Relaxed structures from a DFT study of the Ga vacancy at the P core of the 30° Shockley partial in GaP (F-43m)

They can include metastable forms and reference structures, such as a clean host or a free molecule. Learned potentials proposed many of the starting structures, and made any amorphous part.

The defect in the dipole's cell (Ga287P288, charge +1), relaxed in r2SCAN:
575
Lattice="20.6184 -18.908 0.9328 19.5518 18.908 -0.8187 0 0 15.4207" pbc="T T T"
P 12.017 9.038 -0.347
Ga 27.624 9.837 -0.272
P 16.537 5.901 -0.178
Ga 25.445 6.676 -0.195
P 18.739 9.035 -0.155
P 25.414 9.037 -0.196
Ga 14.261 9.824 -0.224
P 14.284 12.189 -0.197
Ga 16.616 3.549 -0.114
Ga 23.293 3.532 -0.094
P 23.227 5.891 -0.145
Ga 18.771 6.678 -0.145
Ga 20.966 9.814 -0.147
P 20.962 12.174 -0.109
Ga 16.525 12.973 -0.122
Ga 23.179 12.954 -0.129
P 23.19 15.312 -0.054
P 16.587 15.334 -0.036
Ga 18.826 16.137 -0.005
Ga 12.453 -2.748 0.181
Ga 25.828 -2.748 0.225
Ga 10.304 -6.006 0.44
P 30.425 -3.451 0.387
Ga 30.408 -5.838 0.479
P 10.304 -3.642 0.46
P 8.07 -6.721 0.583
Ga 5.828 -2.789 0.767
Ga 32.692 -2.7 0.828
P 5.842 -0.433 1.008
Ga 3.707 0.427 0.965
P 39.641 -0.403 1.077
Ga 37.436 0.401 1.127
P 32.87 -0.353 1.232
P 4.066 2.768 1.173
Ga 6.351 3.509 1.263
P 6.398 5.878 1.325
Ga 33.164 3.609 1.443
P 8.965 -0.517 1.545
P 33.2 5.961 1.476
Ga 8.655 6.63 1.487
P 10.982 2.7 1.643
P 30.954 2.89 1.61
Ga 28.761 6.735 1.611
P 28.743 9.085 1.634
Ga 10.896 9.855 1.555
Ga 13.211 3.535 1.737
P 13.164 5.893 1.657
P 26.562 5.905 1.724
Ga 15.404 6.681 1.737
P 15.386 9.041 1.717
Ga 24.297 9.809 1.742
P 24.409 2.747 1.837
P 17.723 2.751 1.834
Ga 19.952 3.53 1.845
Ga 26.618 3.541 1.776
P 19.885 5.888 1.79
Ga 22.11 6.669 1.783
P 22.077 9.028 1.776
Ga 17.622 9.823 1.771
P 17.632 12.184 1.808
P 24.287 12.167 1.777
Ga 19.861 12.97 1.83
P 28.889 -0.391 1.881
Ga 11.081 0.352 1.882
Ga 17.813 0.396 1.949
Ga 24.536 0.387 1.932
P 19.906 15.332 1.916
Ga 22.127 16.134 1.908
P 15.572 -0.388 1.96
P 22.321 -0.403 1.964
P 18.011 -16.137 2.126
Ga 20.233 -15.339 2.099
P 20.229 -3.541 2.093
Ga 22.457 -2.761 2.1
Ga 15.749 -2.742 2.096
P 20.297 -12.979 2.168
Ga 15.862 -12.174 2.222
Ga 22.528 -12.196 2.181
P 15.866 -9.815 2.24
P 22.551 -9.835 2.202
Ga 24.788 -9.058 2.246
Ga 18.088 -9.038 2.198
P 18.064 -6.678 2.175
P 24.779 -6.695 2.215
Ga 13.594 -5.878 2.229
Ga 20.29 -5.9 2.163
P 13.525 -3.501 2.158
P 26.974 -3.54 2.193
Ga 29.205 -2.71 2.237
Ga 30.941 0.63 2.243
Ga 27.016 -5.902 2.285
Ga 9.098 -2.731 2.31
P 29.288 -9.89 2.382
Ga 11.41 -9.05 2.36
P 11.39 -6.686 2.383
P 31.533 -6.672 2.441
Ga 6.946 -5.963 2.531
P 6.953 -3.618 2.606
Ga 33.784 -5.91 2.653
P 33.837 -3.547 2.738
Ga 36.1 -2.773 2.833
Ga 7.213 0.386 2.82
P 2.708 -0.405 2.908
Ga 0.514 0.409 2.944
P 36.339 -0.414 3.039
Ga 34.145 0.367 3.13
P 7.481 2.72 3.205
P 34.249 2.76 3.328
Ga 32.095 6.735 3.42
Ga 9.761 3.452 3.492
Ga 29.888 3.699 3.548
P 9.777 5.836 3.462
P 29.859 6.025 3.539
P 12.016 9.046 3.511
Ga 12.014 6.67 3.56
Ga 14.259 9.832 3.633
Ga 27.63 9.834 3.581
P 14.348 2.749 3.695
P 27.73 2.759 3.696
Ga 16.588 3.536 3.742
P 16.529 5.893 3.678
P 23.23 5.89 3.708
Ga 18.764 6.674 3.711
Ga 25.448 6.68 3.657
P 18.74 9.034 3.7
P 25.415 9.04 3.657
Ga 20.968 9.818 3.708
P 14.277 12.198 3.662
P 20.973 12.18 3.745
Ga 16.518 12.975 3.739
Ga 23.195 12.968 3.722
Ga 27.803 0.374 3.824
P 21.075 2.744 3.779
Ga 23.292 3.529 3.758
P 16.57 15.336 3.831
P 23.236 15.332 3.802
P 12.178 -0.399 3.931
P 18.972 -0.397 3.872
P 25.606 -0.407 3.897
Ga 14.428 0.397 3.881
Ga 21.191 0.386 3.871
Ga 18.805 16.135 3.858
P 21.332 -16.133 4.022
Ga 23.571 -15.337 4.038
P 16.879 -3.534 4.022
Ga 19.099 -2.753 4.003
Ga 16.903 -15.341 4.07
P 16.961 -12.974 4.134
P 23.644 -12.978 4.113
Ga 19.184 -12.19 4.103
P 19.198 -9.827 4.124
Ga 21.428 -9.047 4.125
P 14.722 -6.667 4.145
P 21.41 -6.687 4.1
Ga 16.944 -5.894 4.097
Ga 23.644 -5.911 4.127
P 23.586 -3.552 4.051
Ga 25.818 -2.759 4.087
Ga 12.404 -2.742 4.1
Ga 25.891 -12.209 4.176
P 25.921 -9.842 4.186
Ga 14.751 -9.029 4.17
P 28.175 -6.677 4.236
P 30.441 -3.446 4.237
P 12.54 -9.824 4.255
Ga 28.166 -9.058 4.285
Ga 10.24 -5.867 4.301
Ga 30.414 -5.834 4.331
P 10.185 -3.475 4.287
P 8.056 -6.719 4.436
Ga 5.905 -2.788 4.576
Ga 32.73 -2.729 4.672
P 6.126 -0.424 4.75
Ga 31.01 0.628 4.725
Ga 3.904 0.407 4.805
P 39.572 -0.404 4.961
Ga 37.373 0.405 5.017
P 4.078 2.769 5.026
P 33.062 -0.408 5.078
Ga 6.33 3.552 5.103
P 6.392 5.91 5.185
Ga 33.186 3.616 5.277
P 33.207 5.967 5.328
Ga 8.643 6.669 5.349
P 30.99 2.875 5.426
Ga 10.896 9.866 5.412
P 10.941 2.681 5.5
P 13.153 5.883 5.514
Ga 28.755 6.737 5.49
P 28.741 9.082 5.496
Ga 13.192 3.518 5.588
Ga 26.609 3.542 5.611
P 19.888 5.89 5.643
P 26.556 5.905 5.578
Ga 15.397 6.675 5.59
Ga 22.113 6.669 5.635
P 15.384 9.038 5.569
P 22.078 9.028 5.63
Ga 17.621 9.82 5.624
Ga 24.297 9.806 5.595
P 24.284 12.163 5.634
P 29.064 -0.341 5.726
P 24.401 2.745 5.691
P 17.73 2.751 5.68
Ga 19.955 3.532 5.696
P 17.636 12.181 5.66
Ga 19.865 12.971 5.68
Ga 22.137 16.138 5.746
P 15.649 -0.396 5.779
P 22.292 -0.407 5.823
Ga 17.861 0.396 5.782
Ga 24.499 0.385 5.806
P 19.915 15.333 5.762
P 20.22 -3.541 5.946
Ga 15.765 -2.752 5.941
P 17.996 -16.134 5.986
Ga 20.222 -15.336 5.958
P 20.293 -12.975 6.026
Ga 22.525 -12.188 6.04
P 18.058 -6.676 6.029
Ga 20.285 -5.9 6.019
P 13.558 -3.55 6
P 26.996 -3.525 6.045
Ga 22.448 -2.763 5.956
Ga 11.16 0.367 5.987
Ga 15.866 -12.166 6.074
P 15.862 -9.805 6.094
P 22.552 -9.827 6.058
Ga 24.792 -9.051 6.104
Ga 18.086 -9.035 6.054
P 24.787 -6.687 6.071
Ga 13.606 -5.909 6.08
Ga 27.028 -5.893 6.139
Ga 29.233 -2.679 6.085
P 29.284 -9.863 6.245
Ga 11.413 -9.067 6.183
P 11.398 -6.715 6.167
P 31.531 -6.663 6.299
Ga 6.943 -5.971 6.387
Ga 9.146 -2.873 6.355
Ga 33.781 -5.903 6.519
P 6.944 -3.624 6.477
P 33.825 -3.54 6.618
Ga 36.085 -2.759 6.703
P 2.75 -0.4 6.703
Ga 0.55 0.409 6.757
Ga 7.062 0.411 6.765
P 36.271 -0.396 6.942
P 7.455 2.74 7.044
P 9.151 -0.584 7.067
Ga 34.058 0.427 7.055
P 34.236 2.795 7.195
Ga 9.749 3.473 7.337
P 9.77 5.85 7.316
Ga 32.089 6.731 7.274
Ga 29.894 3.594 7.383
P 29.874 5.954 7.386
Ga 12.013 6.675 7.411
P 12.017 9.05 7.365
Ga 27.62 9.826 7.435
P 14.38 2.751 7.538
P 27.71 2.774 7.541
P 16.539 5.903 7.53
Ga 25.443 6.671 7.514
P 25.411 9.03 7.512
Ga 14.263 9.831 7.486
P 14.286 12.195 7.514
Ga 27.877 0.419 7.616
P 21.075 2.743 7.634
Ga 16.608 3.549 7.588
Ga 23.293 3.529 7.614
P 23.225 5.888 7.564
Ga 18.772 6.68 7.564
P 18.741 9.038 7.555
Ga 20.969 9.817 7.562
P 20.967 12.177 7.601
Ga 16.528 12.976 7.589
Ga 23.185 12.959 7.574
P 18.964 -0.396 7.741
P 25.661 -0.396 7.721
Ga 14.629 0.408 7.72
Ga 21.182 0.385 7.737
P 16.59 15.337 7.677
P 23.205 15.319 7.655
Ga 18.83 16.139 7.709
P 12.472 -0.435 7.807
P 21.336 -16.133 7.872
Ga 16.903 -15.336 7.933
Ga 23.572 -15.337 7.888
P 16.877 -3.535 7.882
P 23.593 -3.546 7.901
Ga 19.099 -2.753 7.862
Ga 25.826 -2.75 7.933
P 16.96 -12.97 7.991
P 23.644 -12.978 7.966
Ga 19.184 -12.189 7.962
Ga 25.887 -12.203 8.038
P 19.2 -9.826 7.979
P 25.918 -9.838 8.049
Ga 14.744 -9.034 8.033
Ga 21.43 -9.046 7.983
P 14.716 -6.67 8.014
P 21.413 -6.685 7.954
Ga 16.94 -5.895 7.955
Ga 23.648 -5.907 7.982
Ga 12.487 -2.798 7.951
P 12.526 -9.817 8.11
P 28.17 -6.675 8.099
Ga 10.309 -6.058 8.139
P 10.344 -3.742 8.135
P 30.425 -3.449 8.098
Ga 28.162 -9.054 8.15
Ga 30.408 -5.835 8.191
P 8.067 -6.739 8.284
Ga 5.853 -2.791 8.417
Ga 32.692 -2.698 8.54
P 5.912 -0.42 8.625
Ga 3.763 0.424 8.684
P 39.653 -0.402 8.807
Ga 37.444 0.402 8.849
P 32.867 -0.351 8.943
P 4.061 2.773 8.886
Ga 6.328 3.542 8.957
P 6.389 5.899 9.049
Ga 33.164 3.61 9.154
P 33.198 5.963 9.187
Ga 8.645 6.649 9.216
P 9.226 -0.598 9.335
P 11.002 2.71 9.318
P 30.953 2.891 9.321
Ga 28.76 6.729 9.322
P 28.744 9.079 9.342
Ga 10.896 9.86 9.269
Ga 13.234 3.547 9.426
P 13.171 5.902 9.361
P 26.561 5.903 9.433
Ga 15.412 6.688 9.442
P 15.39 9.047 9.426
Ga 24.301 9.81 9.449
P 24.408 2.746 9.545
P 17.739 2.755 9.534
Ga 26.618 3.539 9.485
P 19.891 5.894 9.499
Ga 22.115 6.673 9.492
P 22.081 9.032 9.486
Ga 17.627 9.828 9.48
P 17.638 12.189 9.519
P 24.294 12.169 9.483
Ga 19.868 12.975 9.539
P 28.885 -0.39 9.591
Ga 24.535 0.386 9.639
Ga 19.963 3.537 9.55
P 19.919 15.337 9.627
Ga 22.145 16.136 9.611
P 15.671 -0.393 9.69
P 22.32 -0.403 9.67
Ga 11.31 0.398 9.658
Ga 17.882 0.401 9.672
P 18.011 -16.135 9.84
Ga 20.234 -15.34 9.815
P 20.23 -3.54 9.799
Ga 15.788 -2.75 9.816
Ga 22.458 -2.76 9.808
P 20.297 -12.979 9.883
Ga 15.862 -12.174 9.931
Ga 22.529 -12.197 9.899
P 15.864 -9.815 9.947
P 22.55 -9.835 9.917
Ga 18.087 -9.038 9.908
P 18.064 -6.678 9.882
P 24.778 -6.694 9.93
Ga 20.29 -5.899 9.872
P 13.57 -3.529 9.905
P 26.971 -3.539 9.904
Ga 29.203 -2.709 9.948
Ga 24.787 -9.058 9.966
Ga 13.614 -5.902 9.96
Ga 27.015 -5.901 9.998
Ga 9.172 -2.892 9.968
Ga 30.937 0.631 9.953
P 29.285 -9.876 10.108
Ga 11.421 -9.083 10.071
P 11.414 -6.73 10.077
P 31.533 -6.668 10.154
Ga 6.954 -5.968 10.223
P 6.972 -3.615 10.284
Ga 33.784 -5.908 10.364
P 33.836 -3.546 10.449
Ga 7.244 0.369 10.425
Ga 36.1 -2.773 10.545
P 2.776 -0.408 10.635
Ga 0.56 0.405 10.667
P 36.334 -0.413 10.751
Ga 34.141 0.368 10.841
P 7.509 2.692 10.873
P 34.247 2.761 11.04
Ga 32.096 6.729 11.136
Ga 9.784 3.413 11.171
P 9.792 5.807 11.183
P 12.017 9.039 11.222
Ga 29.887 3.699 11.26
P 29.858 6.025 11.251
Ga 12.023 6.662 11.267
Ga 14.26 9.83 11.343
Ga 27.633 9.832 11.29
P 14.391 2.768 11.388
P 27.728 2.759 11.407
Ga 16.626 3.553 11.444
P 16.542 5.905 11.385
P 23.233 5.893 11.418
Ga 18.776 6.684 11.42
Ga 25.451 6.682 11.367
P 18.746 9.042 11.409
P 25.418 9.043 11.366
Ga 20.975 9.824 11.417
P 14.277 12.196 11.372
Ga 16.519 12.974 11.448
Ga 23.204 12.973 11.425
Ga 27.8 0.374 11.534
P 21.08 2.748 11.489
Ga 23.296 3.532 11.468
P 20.981 12.187 11.454
P 16.572 15.335 11.54
P 23.257 15.34 11.507
P 19.003 -0.396 11.603
P 25.603 -0.406 11.608
Ga 14.579 0.435 11.598
Ga 21.214 0.39 11.59
Ga 18.809 16.134 11.565
P 21.342 -16.135 11.738
P 16.904 -3.541 11.742
Ga 19.12 -2.753 11.72
P 12.331 -0.353 11.715
Ga 16.902 -15.341 11.782
Ga 23.582 -15.346 11.757
P 16.959 -12.975 11.845
P 23.647 -12.986 11.832
Ga 19.182 -12.19 11.815
P 19.197 -9.827 11.835
Ga 21.426 -9.046 11.837
P 21.409 -6.686 11.811
Ga 16.957 -5.901 11.813
Ga 23.643 -5.909 11.84
P 23.585 -3.55 11.762
Ga 12.467 -2.75 11.838
Ga 25.816 -2.757 11.798
Ga 25.892 -12.22 11.906
P 25.921 -9.849 11.909
Ga 14.758 -9.044 11.887
P 14.737 -6.685 11.869
P 30.439 -3.446 11.948
P 12.543 -9.832 11.977
Ga 28.162 -9.054 12.007
P 28.172 -6.675 11.952
Ga 10.279 -5.95 11.993
Ga 30.412 -5.835 12.043
P 10.253 -3.528 11.954
P 8.063 -6.713 12.141
Ga 5.931 -2.787 12.249
Ga 32.728 -2.73 12.382
Ga 31.006 0.627 12.435
P 6.323 -0.451 12.497
Ga 4.01 0.383 12.542
P 39.576 -0.406 12.661
Ga 37.375 0.405 12.722
P 4.113 2.748 12.739
P 33.056 -0.409 12.788
Ga 6.376 3.483 12.815
P 6.413 5.859 12.903
Ga 33.184 3.615 12.99
P 33.207 5.965 13.045
P 30.988 2.874 13.137
Ga 8.654 6.645 13.064
Ga 10.896 9.858 13.123
P 11.042 2.548 13.215
P 13.154 5.865 13.22
Ga 28.756 6.74 13.202
P 28.742 9.088 13.209
Ga 13.26 3.501 13.301
Ga 26.609 3.545 13.323
P 26.557 5.909 13.29
Ga 15.401 6.668 13.299
Ga 22.117 6.673 13.346
P 15.383 9.032 13.279
P 22.082 9.033 13.341
Ga 17.621 9.818 13.334
Ga 24.303 9.807 13.306
P 24.283 12.169 13.345
P 29.062 -0.341 13.437
P 24.402 2.748 13.403
P 17.74 2.757 13.395
Ga 19.965 3.537 13.408
P 19.893 5.895 13.354
P 17.636 12.179 13.369
Ga 19.866 12.969 13.389
P 15.683 -0.394 13.517
P 22.299 -0.404 13.545
P 11.082 0.277 13.464
Ga 17.892 0.403 13.511
Ga 24.504 0.388 13.523
P 19.918 15.331 13.469
Ga 22.141 16.135 13.451
P 17.998 -16.134 13.696
Ga 20.225 -15.338 13.669
P 20.292 -12.977 13.736
P 18.064 -6.678 13.747
Ga 20.29 -5.9 13.733
P 13.587 -3.559 13.726
P 20.228 -3.541 13.665
Ga 15.796 -2.753 13.658
Ga 22.454 -2.761 13.671
Ga 15.867 -12.171 13.787
Ga 22.523 -12.19 13.751
P 15.866 -9.812 13.81
P 22.55 -9.829 13.769
Ga 24.79 -9.052 13.818
Ga 18.088 -9.038 13.768
P 24.786 -6.687 13.783
Ga 13.621 -5.924 13.798
P 26.994 -3.522 13.757
Ga 29.232 -2.678 13.796
Ga 11.417 -9.069 13.907
P 11.405 -6.709 13.901
Ga 27.025 -5.89 13.851
P 29.286 -9.882 13.956
P 31.53 -6.67 14.009
Ga 9.151 -3.225 13.968
Ga 6.946 -5.986 14.102
Ga 33.779 -5.907 14.229
P 6.909 -3.603 14.195
P 33.824 -3.543 14.327
Ga 36.084 -2.762 14.41
P 2.758 -0.405 14.391
Ga 0.553 0.41 14.45
P 36.267 -0.398 14.644
Ga 7.14 0.337 14.687
Ga 34.055 0.426 14.762
P 7.536 2.665 14.773
P 34.236 2.792 14.905
P 9.794 5.795 15.004
Ga 32.088 6.734 14.989
Ga 9.817 3.399 15.075
Ga 29.894 3.595 15.094
P 29.874 5.956 15.097
Ga 12.021 6.661 15.123
P 12.3 -0.345 15.325
Ga 27.879 0.421 15.329
P 21.074 2.746 15.35
P 14.385 2.763 15.268
P 27.711 2.775 15.252
P 25.665 -0.394 15.436
Ga 14.54 0.42 15.388
P 18.963 -0.395 15.47
Ga 21.182 0.388 15.458
P 21.345 -16.135 15.578
Ga 16.902 -15.338 15.643
Ga 23.587 -15.344 15.595
P 16.88 -3.534 15.605
P 23.596 -3.544 15.615
Ga 19.102 -2.753 15.578
P 16.96 -12.973 15.703
P 23.648 -12.985 15.671
Ga 19.183 -12.189 15.672
Ga 25.895 -12.223 15.742
P 19.201 -9.827 15.691
Ga 14.747 -9.038 15.746
Ga 21.429 -9.045 15.693
P 14.72 -6.676 15.731
P 21.415 -6.684 15.667
Ga 16.943 -5.895 15.67
Ga 23.649 -5.905 15.693
P 25.921 -9.852 15.754
P 12.525 -9.812 15.832
P 28.17 -6.68 15.806
Ga 28.163 -9.06 15.856
